Calculated properties

crystal  space group  case  functional  result
In2PAs  P-4m2  +1% biaxial strain in the (110) plane  PET-OMAD-S (machine-learned potential)  energy relative to the unstrained cell 1.198 meV/atom; mean in-plane stress, positive in tension 0.729 GPa
Mo6CaS8  R-3  -0.8% uniaxial strain along [0001]  DFT-PBEsol  energy relative to the unstrained cell 0.726 meV/atom; uniaxial stress, positive in tension -1.552 GPa